[r2SCAN+U] Ba2NbVO6 (I4/mmm) (remark: without LO-TO splitting): highest-frequency Γ mode without LO–TO splitting = 759 1/cm
[r2SCAN] Rb2SrP2O7 (C2/c) (remark: without LO-TO splitting): highest-frequency Γ mode without LO–TO splitting = 1138 1/cm
[r2SCAN] La3YTi4O14 (R-3m) (remark: has imaginary modes; without LO-TO splitting): highest-frequency Γ mode without LO–TO splitting = 735 1/cm
[r2SCAN+rVV10] SiSe (Imma) (remark: has imaginary modes; without LO-TO splitting): highest-frequency Γ mode without LO–TO splitting = 526 1/cm